Calculated properties

formula  space group  case  functional  remark  result
TiSi5C6  P3m1  -  rev-vdW-DF2  doubtful: it includes the strain energy of another functional's geometry  energy of formation -0.23 eV/atom
KN$_3$  R$\bar{3}$m  +2.25% shear strain between [1-100] and [11-20]  r2SCAN  -  mean distance to the nearest neighbour 1.594 Å; shortest distance from K to its first shell of neighbours 2.850 Å; longest distance from K to its first shell of neighbours 2.857 Å
Ba$_2$AsCl  P4/mmm  -  r2SCAN0  -  calculated band gap 1.11 eV
Rh$_3$CaSiGe  P$\bar{6}$m2  -  HISS+SOC  -  calculated band gap 0.00 eV
Pd$_2$Ti  I4/mmm  -3% uniaxial strain along [001]  TPSS  -  density of states within about 0.2 eV of the Fermi level 0.691 states/eV per atom; mean Fermi velocity 3.177 10⁵ m/s; energy relative to the unstrained cell 7.456 meV/atom; uniaxial stress, positive in tension -5.266 GPa
InAl3Sb4  P-4m2  -  PBEsol  -  elastic constant C13 38.85 GPa; elastic constant C33 74.29 GPa; elastic constant C44 33.84 GPa; Poisson's ratio (Hill average) 0.279; Vickers hardness (empirical estimate) 4.003 GPa; longitudinal speed of sound in a polycrystal 4.316 km/s
InAgMg$_2$Se$_4$  I$\bar{4}$2m  at 4 GPa  PBEsol  without LO-TO splitting  top optical phonon 314 cm-1
KAgPbF6  P312  -  optB88-vdW  -  energy of formation -2.09 eV/atom
ordered ZnS$_{0.5}$Se$_{0.25}$Te$_{0.25}$  Pm  -  PET-MAD-S 1.6+D3(BJ) (machine-learned potential)  -  lowest optical phonon at the zone centre (negative if imaginary) 50.79 cm⁻¹
Ti$_3$C$_2$N  I4/mmm  -  optB86b-vdW  -  density of states within about 0.2 eV of the Fermi level 0.272 states/eV per atom
TiOsP  P-62m  -  HSEsol  -  density of states within about 0.2 eV of the Fermi level 0.502 states/eV per atom
HgCd4STe4  R3m  -  Stillinger-Weber (force field)  without LO-TO splitting  top optical phonon 331 cm-1